{"compound": "Mg2Cd3S4Te", "space_group": "R3m", "system": "(11-20) surface, 4.2 Å film", "method": "HISS", "ionization potential [eV]": 6.89}
{"compound": "BeZn2Te3 (beryllium zinc telluride)", "system": "thin film exposing the (100) face, parent-cubic {110} orientation, thickness of about 8 Å, with replacement of the outermost tellurium by oxygen", "method": "HISS", "ionization potential [eV]": 6.92}